Calculated properties

At the DFT (r2SCAN) level, trigonal TaOsAgO6 (space group No. 149) (under biaxial strain of +2% in the (0001) plane) (remark: doubtful) shows a ΔE vs. the undeformed cell of 8.679 meV per atom.
At the PET-OMat-S (machine-learned potential) level, a two-dimensional crystal of WS2 (biaxial in-plane strain ε = +0.5%) shows a ΔE vs. the undeformed cell of 0.750 meV per atom and an average in-plane stress σ_2D (+ tensile, − compressive) of 0.815 N/m.